rev-vdW-DF2 gives butanal adsorbed on Ru(0001), with a quarter layer of O in hcp hollows (2×2) (adsorbed as the whole molecule, 0.99 per square nanometre) a shortest interfacial C-Ru bond, adsorbate C to substrate Ru of 2.15 angstrom.